crystal & symmetry & system & method & remark & result & measured \\
\hline
Fe$_{2}$BaPAs(100) surface & I4mm & film thickness 7.7 Å & DFT-PBEsol & doubtful & work function 3.85 eV & - \\
lautite (CuAsS) & - & (100) surface, film thickness 11.3 Å & DFT-PBEsol & - & mean distance to the nearest neighbour 2.244 Å; distance between the film's outermost nuclei 9.596 Å; shortest distance between two atoms 2.204 Å & - \\
HfZrTi3MoN6 & Cm & - & DFT-r2SCAN & - & volume 10.4 Å³ per atom & - \\
SnSi5C6 & Cm & - & PET-OMAD-S (machine-learned potential) & - & shear modulus (Hill average) 143.6 GPa; Young's modulus (Hill average) 346.5 GPa; Poisson's ratio (Hill average) 0.206; Vickers hardness (empirical estimate) 21.69 GPa; longitudinal speed of sound in a polycrystal 9.737 km/s; transverse speed of sound in a polycrystal 5.925 km/s & - \\
Zn$_{2}$Mg$_{2}$S$_{3}$Se & Amm2 & - & DFT-PBE & - & formation energy -1.06 eV per atom & - \\
HfZr2N4 & Imma & - & DFT-r2SCAN & doubtful: it includes the strain energy of another functional's geometry & energy of mixing from Hf3N4 and Zr3N4 in the Fd-3m structure -6.874 meV/atom & - \\
2H-MoS$_{2}$ & P6$_{3}$/mmc & P replacing S (P$_{\mathrm{S}}$), +0.75% biaxial strain in the (0001) plane, 1/16 doping & optB88-vdW & doubtful: it includes the strain energy of another functional's geometry & substitution energy 1.98 eV & - \\
SrS & - & (001) film, ≈12 Å thick, Sr → Mg substitution at the outermost Sr sites & DFT-PBEsol & - & electron affinity 4.06 eV & - \\
TiSnGe4Si2O16 & Pmm2 & - & DFT-PBEsol & - & volume 9.5 Å³ per atom & - \\
GaVC2 & P63mc & (11-20) surface, 8.2 Å film & DFT-PBEsol & - & mean distance to the nearest neighbour 1.893 Å; distance between the film's outermost nuclei 6.839 Å; shortest distance between two atoms 1.805 Å & - \\
Zr$_{2}$HfN$_{3}$ & I4/mmm & C replacing N (C$_{\mathrm{N}}$) (next to 4 Hf and 2 Zr), dopant: C, 6.67% & TPSS & - & density of states within about 0.4 eV of the Fermi level 0.296 states/eV per atom & - \\
SiP & C2/m & sheet, 2-layer & rev-vdW-DF2 & - & ionization energy 5.66 eV & - \\
In$_{2}$PAs & Cm & - & GFN1-xTB (tight binding) & - & volume 27.3 Å³ per atom & - \\
Al$_{4}$Li$_{9}$ & P-1 & - & DFT-PBE & - & lattice constant a 4.464 Å; lattice constant b 5.360 Å; lattice constant c 9.589 Å & - \\
Cd3CoSe2S2 & Amm2 & - & RPBE & - & largest spin moment on one atom 2.274 μB & - \\
Al$_{12}$Ta(001) surface & Im-3 & film thickness 11.5 Å & DFT-PBEsol & doubtful: it includes the strain energy of another functional's geometry & surface energy 1.21 J/m² & - \\
SnCa$_{5}$SrGeO$_{2}$ & Amm2 & - & HSEsol & doubtful: it includes the strain energy of another functional's geometry & energy of mixing from Sr6SnGeO2 and Ca6SnGeO2 in the P4/mmm structure 8.071 meV/atom & - \\
PdPtSe$_{2}$S$_{2}$ & P-1 & - & HSE03 & - & computed widest gap near the Fermi level 0.978 eV; computed gap between filled and empty levels 0.978 eV & - \\
Pb$_{4}$Pd(110) surface & Ccce & film thickness 8.8 Å & DFT-PBEsol & - & mean distance to the nearest neighbour 2.783 Å; distance between the film's outermost nuclei 7.683 Å; shortest distance between two atoms 2.758 Å & - \\
ZrHf$_{3}$S$_{8}$ & P-3m1 & sheet, 2-layer & PBE+D3(BJ) & - & cleavage energy 0.44 J/m² & - \\
Al$_{5}$PAs$_{4}$(100) surface & I-4m2 & film thickness 8.0 Å & DFT (LDA) & - & electron affinity 4.37 eV & - \\
baddeleyite (ZrO$_{2}$) & - & (001) surface, film thickness 5.2 Å & DFT (LDA) & - & ionization energy 7.49 eV & - \\
Y3Sc2GaN6 & P3m1 & - & DFT-PBEsol & - & lattice constant a 3.291 Å; lattice constant c 15.86 Å & - \\
AlGa$_{2}$N$_{3}$(010) surface & Imm2 & film thickness 9.5 Å & HSE06@PBE & - & ionization energy 6.75 eV & - \\
Al$_{3}$P$_{2}$As & P3m1 & Sb replacing P (Sb$_{\mathrm{P}}$) (site 4 of 4), 1/16 substitution & LAK & doubtful: it includes the strain energy of another functional's geometry & substitution energy 1.64 eV & - \\
HgSO4 & Pmn21 & sheet, 2 layers & r2SCAN+rVV10 & - & cleavage energy 0.85 J/m² & - \\
alpha-Al$_{2}$O$_{3}$ & R-3c & neutral vacant Al site (Va$_{\mathrm{Al}}$), 40 atoms per supercell & PBE0+D4 & - & computed widest gap near the Fermi level 5.909 eV; computed gap between filled and empty levels 1.216 eV; net spin moment of the cell 3 μB; largest spin moment on one atom 0.575 μB & undoped Al2O3 (α, R-3c): band gap = 8.8 eV (300 K) \\
Na2CdSnS4 & I-42m & (001) surface, 9.9 Å film & DFT-PBE & - & ionization energy 5.99 eV & - \\
karrooite (MgTi2O5) & Cmcm & (001) surface, 5.1 Å film & DFT-PBE & - & electron affinity 3.30 eV & - \\
WMo & Imma & (001) surface, 9.0 Å film & DFT-PBE & - & surface energy 3.05 J/m² & - \\
MoSeTe & R3m & - & PET-OMat-S+D3(BJ) (machine-learned potential) & - & volume 21.7 Å³ per atom & - \\
Al$_{2}$GaSb$_{2}$As & Cm & Ge replacing Al (Ge$_{\mathrm{Al}}$), 1/10 substitution & DFT-r2SCAN & - & lattice constant a 7.368 Å; lattice constant b 12.81 Å; lattice constant c 4.262 Å; mean distance from the doped site to its 4 nearest neighbours 2.649 Å; change in volume per atom 0.936 % & - \\